compound & space group & system & functional & remark & formation energy per atom [eV/atom] \\
\hline
orthorhombic Cr1 Mn1 Re1 Ta4 W1 & #25 & m/n superlattice, m = 3, n = 3 & r2SCAN & - & -0.14 \\
tetragonal Al1 Au1 Zn1 & #129 & m/n superlattice, m = 1, n = 1 & optPBE-vdW & - & -0.30 \\
tetragonal Ca2 Ge1 N2 Rh2 Si1 & #99 & m/n superlattice, m = 1, n = 1 & PET-OMat-S (machine-learned potential) & - & -0.91 \\
SnSi2Ge2C & Pc & 2 + 2 superlattice & r2SCAN & - & 0.34 \\
trigonal Al2 Mg4 Ni1 Pd1 & #164 & m/n superlattice, m = 2, n = 2 & MACE-MPA-0 (machine-learned potential) & - & -0.35 \\
hexagonal Ag2 Mg3 Sr1 & #191 & - & HSE06 & doubtful: it includes the strain energy of another functional's geometry & -0.19 \\
tetragonal Mg2 P2 Sr1 & #139 & - & r2SCAN & - & -1.01 \\
Mo2RhCo & Pmmn & - & PBEsol & - & -0.09 \\
AgBi & Pmma & - & WC & doubtful: it includes the strain energy of another functional's geometry & 0.05 \\
tetragonal Co2 Ge1 Ir2 Si1 & #99 & m/n superlattice, m = 1, n = 1 & PBEsol & - & -0.27 \\
trigonal Ga1 N2 Ti4 Zn1 & #164 & m/n superlattice, m = 2, n = 2 & SOGGA & - & -1.26 \\
La2Lu2SiGeO & I4mm & 1 + 1 superlattice & PBEsol & - & -1.43 \\
monoclinic Nb1 Pt2 Si2 Ti1 & #14 & m/n superlattice, m = 2, n = 2 & PET-OMat-S (machine-learned potential) & - & -0.92 \\
tetragonal Co1 Ge4 La2 Pd1 Si2 & #99 & m/n superlattice, m = 2, n = 2 & PBEsol & - & -0.73 \\
rhombohedral Hf3 N2 Zr3 & #148 & m/n superlattice, m = 2, n = 2 & SevenNet-l3i5 (machine-learned potential) & - & -0.98 \\
orthorhombic Au4 Cu1 In1 & #65 & - & PET-OMat-S (machine-learned potential) & - & -0.07 \\
tetragonal Ca1 Mg1 P4 Pb2 & #82 & m/n superlattice, m = 3, n = 3 & PET-OMAD-S+D3(BJ) (machine-learned potential) & - & -0.04 \\
Hf2Ti2PdCu & Cmmm & 1 + 1 superlattice & PBEsol & - & -0.29 \\
trigonal Mo2 Nb1 & #164 & - & r2SCAN & - & -0.09 \\
triclinic H1 In1 S1 & #2 & - & rSCAN & doubtful: it includes the strain energy of another functional's geometry & -0.48 \\
tetragonal As4 Be1 Ge2 Hg1 & #82 & - & rSCAN & doubtful: it includes the strain energy of another functional's geometry & -0.10 \\
tetragonal Cd1 Pd2 Pt2 Sc2 Zn1 & #115 & m/n superlattice, m = 2, n = 2 & BEEF-vdW & - & -0.82 \\
orthorhombic Cs2 Ni1 Pd1 Se4 Tl2 & #25 & m/n superlattice, m = 1, n = 1 & WC & doubtful: it includes the strain energy of another functional's geometry & -0.55 \\
RbInAsH & P63mc & - & LDA & doubtful: it includes the strain energy of another functional's geometry & -0.37 \\
monoclinic Pd1 Pt1 Se4 & #14 & m/n superlattice, m = 1, n = 1 & PET-OMAD-S (machine-learned potential) & - & -0.27 \\
cubic Cs1 K1 N4 Nb2 & #216 & - & SevenNet-0 (machine-learned potential) & - & -0.77 \\
monoclinic Cd1 Mg1 N1 Sc1 & #13 & m/n superlattice, m = 2, n = 2 & r2SCAN & - & -0.05 \\
monoclinic As1 Ge1 Se1 & #12 & - & r2SCAN & doubtful: it includes the strain energy of another functional's geometry & -0.15 \\
Ti2Al3Pt3 & R-3m & 1 + 1 superlattice & r2SCAN+SOC & - & -0.80 \\
orthorhombic Co1 Si1 Ti1 & #62 & - & PBEsol & - & -0.89 \\
orthorhombic Ge1 Si1 Zr2 & #26 & m/n superlattice, m = 1, n = 1 & PET-MAD-S 1.6 (machine-learned potential) & - & -0.93 \\
trigonal Hg5 Se2 Te4 Zn1 & #156 & - & PBEsol & - & -0.20 \\